Cs2CdSn3Se8 (P212121, #19), Pr-on-Cd substitution, in the growth that favours it most
functional: r²SCAN+rVV10 with HSE06 band edges
remark: further charges may be stable
formation energy with Fermi level in mid gap: 1.15 eV

Ca2LaSbO6 (P21/c), (010) surface, ending in O over O and O, from the bulk band edges
functional: HSE
electron affinity: 1.22 eV